Simulation summary

hydroxylated α-cristobalite SiO₂(101) (single silanols, 4.9 OH/nm²), band of the torsion of OH bonded to Hf (one mode per cell) at the reacting site before the step O-Hf(C5H5)(NMe2)(OH)* + H2O → O-Hf(C5H5)(OH)2* + HNMe2 (earlier: HfCp(NMe2)3 binds at O-H and loses NMe2 as HNMe2, then H2O replaces the grafted group's NMe2 with OH, releasing HNMe2), 1.6 nm² cell by PBEsol (remark: not checked against measurements; less sure, as it couples to atoms that were held; rough, from few k-points) => IIR per cell (in-plane, x + y) 83 km/mol